Calculations on Br5 Ga1 Sn2 (#14) with r2SCAN+rVV10 yield a magnetic moment per atom of 0.00 μB/atom.

With DFT-PBEsol, we obtain for Cu1 In2 Pd3 (#164) a magnetic moment per atom of 0.00 μB/atom.

With DFT-HSE06, we obtain for hexagonal La2O2S a magnetic moment per atom of 0.00 μB/atom.

Calculations on Ge3 Mg3 Pt3 Zn1 (#156) with DFT-r2SCAN yield a magnetic moment per atom of 0.00 μB/atom.

Calculations on LiBeGe (P4/nmm) with r2SCAN+rVV10 yield a magnetic moment per atom of 0.00 μB/atom.

With DFT-HSE06, we obtain for K2 O4 P1 Tl1 (#44) a magnetic moment per atom of 0.00 μB/atom.

With r2SCAN+rVV10, we obtain for As1 N1 Th1 (#129) a magnetic moment per atom of 0.00 μB/atom.

Calculations on Os1 Y3 (#62) with DFT-r2SCAN yield a magnetic moment per atom of 0.00 μB/atom.

With DFT-r2SCAN, we obtain for As1 Be1 Hf1 (#129) a magnetic moment per atom of 0.00 μB/atom.

With DFT-r2SCAN, we obtain for As1 Fe1 Se1 (#14) a magnetic moment per atom of 0.00 μB/atom.

Calculations on Ir1 Sn1 Th1 (#129) with DFT-r2SCAN yield a magnetic moment per atom of 0.30 μB/atom.

Calculations on Cd2 K2 P1 Sn1 (#51) with DFT-r2SCAN yield a magnetic moment per atom of 0.00 μB/atom.